Calculated properties

| compound | space group | system | theory | remark | result |
|---|---|---|---|---|---|
| Nb5TaC3 | R3 | - | DFT-PBEsol | - | density of electronic states g(E) within roughly 0.4 eV on either side of the Fermi level 0.477 states/eV per atom |
| In6ZnBa | P4/mmm | neutral indium monovacancy (next to 3 In and 2 Zn), 32-atom supercell | DFT-HSE06 | - | density of electronic states g(E) within roughly 0.4 eV on either side of the Fermi level 0.278 states/eV per atom |
| CdZn4Te5 | Cm | - | DFT-HSE06 | - | enthalpy of formation -0.61 eV/atom |
| Al4Co2CuRu | I4/mmm | neutral ruthenium monovacancy, 32-atom supercell | DFT-r2SCAN | - | density of electronic states g(E) within roughly 0.4 eV on either side of the Fermi level 0.370 states/eV per atom |
| Nb3Ta5N8 | Amm2 | - | OFR2 | doubtful: it includes the strain energy of another functional's geometry | enthalpy of formation -1.33 eV/atom |
| Sn3Zr2S5Se5 | Cm | isolated sheet, 1 ML | DFT-r2SCAN | - | ionization potential 6.34 eV |
| Pd6NbSc | P4/mmm | - | DFT-r2SCAN | - | mean atomic volume 15.5 Å^3/atom |
| TaZr4N4 | I4/m | (001) face, 4.6 Å thick film | optPBE-vdW | - | density of electronic states g(E) within roughly 0.2 eV on either side of the Fermi level 0.513 states/eV per atom |
| MnCsAs | P4/nmm | manganese-site antimony, 1-in-8 replacement | SOGGA11 | - | max. atomic spin moment ms 3.499 μ_B |
| PtSnZrS6 | Cm | isolated sheet, 1 ML | rVV10 | - | calculated direct gap Eg,dir 1.464 eV |
| Ga2IrZr | Cmcm | - | r2SCAN+rVV10 | - | calculated bandgap energy 0.00 eV |
| SnNi2Nb | Fm-3m | tin-site indium, 1-in-8 replacement | r2SCAN+rVV10 | doubtful | substitutional energy -0.17 eV |